DFT results

With r²SCAN, we obtain for tetragonal BaCo2P4 (I4/mmm) a volume per atom of 17 Å^3/atom.
Calculations on Rb2Cd2SSe2 (C2/m) with PBEsol yield a volume per atom of 31 Å^3/atom.
With Stillinger-Weber (force field), we obtain for orthorhombic ordered Cd0.6Zn0.4Se0.2Te0.8 (Imm2) a volume per atom of 30 Å^3/atom.
Calculations on tetragonal CrCu2S4 (P-42m) with LDA yield a volume per atom of 19 Å^3/atom.
With PBEsol, we obtain for cubic AlY (Pm-3m) a volume per atom of 23 Å^3/atom.
With PET-OMat-S (machine-learned potential), we obtain for trigonal Co3Fe2Ge (P-3m1) a volume per atom of 12 Å^3/atom.
Calculations on monoclinic Cd2PbSSe3Zn (Pm) with BLYP yield a volume per atom of 31 Å^3/atom.
Calculations on monoclinic Al4GaInN12Sc6 (Cm) with PBEsol (remark: doubtful: it relaxed to a cell whose proportions differ from the given one's by over 8%) yield a volume per atom of 13 Å^3/atom.